ion-pair process e⁻ + SiF<sub>3</sub>(OCH<sub>2</sub>CF<sub>3</sub>)(g) → SiF<sub>3</sub>⁻(g) + OCH<sub>2</sub>CF<sub>3</sub>⁺(g, rearranged) + e⁻ by r²SCAN-D4//ωB97X-D3(BJ) (remark: not checked against measurements) -> minimum energy thermochemically required for the reaction at 0 K 10.84 eV